Calculated properties

We ran PBEsol+DMFT on orthorhombic CsCoS2 (space group Immm) (uniaxially strained by -2.4% along [001]) and found that its computed band gap is 0.00 eV.
When monoclinic KRbSrCd2S4 (space group Cm) is calculated with HSE06, the computed band gap is 2.73 eV.
We ran N12 on YAuZnAl2 (space group I4mm) and found that its computed band gap is 0.00 eV.
When α-O (space group C2/m) (at 6 GPa) is calculated with rev-vdW-DF2, the computed band gap is 0.18 eV.
We ran optB86b-vdW+U on rhombohedral KLaSe2 (space group R-3m) (using the KSmSe2 cell parameters) and found that its computed band gap is 2.06 eV.
When Cd2Zn2SeTe3 (space group P3m1) is calculated with PBEsol (remark: doubtful: the gap is so narrow that the bands may be crossed or inverted), the computed band gap is 0.14 eV.
When Ti2W2GeSi (space group P4mm) is calculated with HISS, the computed band gap is 0.00 eV.
We ran PBEsol on cubic Cs2LiAlCl6 (space group Fm-3m) (biaxial ε_∥ = +0.75%, (111) plane) and found that its computed band gap is 3.91 eV.
When MoSeTe (space group R3m) (-1.5% biaxial strain in the (0001) plane) is calculated with HSE12, the computed band gap is 1.37 eV.
When Mg2Cd3S5 (space group R3m) (at 1 GPa) is calculated with PBEsol, the computed band gap is 1.62 eV.
We ran HSE06 on rhombohedral Zr3BN (space group R-3) (using the Zr3CN cell parameters) and found that its computed band gap is 0.00 eV.
When orthorhombic Fe2Pd (space group Cmmm) is calculated with PBEsol+SOC, the computed band gap is 0.00 eV.
When Mg2ZrO4 (space group Pbam) is calculated with SCAN0, the computed band gap is 6.68 eV.
When cubic LiRbKSb (space group F-43m) is calculated with HSEsol, the computed band gap is 0.55 eV.
We ran vdW-DF2 on BaLa2TiO6 (space group C2/m) and found that its computed band gap is 2.87 eV.
When monoclinic Au2AsPO8 (space group C2) is calculated with r²SCAN+D3(BJ)-ATM, the computed band gap is 2.34 eV.